Simulation summary

HfO<sub>2</sub>:(Sr,W) in the polar Pca2₁ phase, on 6.25% and 6.25% of cation sites respectively, zero pressure, one Hf<sub>28</sub>Sr<sub>2</sub>W<sub>2</sub>O<sub>64</sub> SQS | DFT-HSE06 (remark: not checked against measurements) | mean optical permittivity 4.47
monoclinic (P21/c) Hf0.5Zr0.5O2 with Al on 12.5% of the cation sites and Mo on 6.25% of the cation sites, stress-free, one quasi-random Hf13Zr13Al4Mo2O64 cell | DFT-PBEsol (remark: not checked against measurements) | mean optical permittivity 5.20
Tb-doped, O-deficient tetragonal HfO<sub>2</sub> (P42/nmc) with Tb on 6.25% of cation sites and compensating vacancies on 1.56% of O sites, zero pressure, one Hf<sub>30</sub>Tb<sub>2</sub>O<sub>63</sub> SQS | DFT-PBEsol (remark: not checked against measurements) | mean optical permittivity 5.14
vanadium- and nitrogen-doped tetragonal ZrO<sub>2</sub> (space group P42/nmc) with V on 3.12% of the cation sites and N on 1.56% of the anion sites, zero pressure, one Zr<sub>31</sub>VO<sub>63</sub>N SQS | DFT-r2SCAN (remark: not checked against measurements) | mean optical permittivity 5.17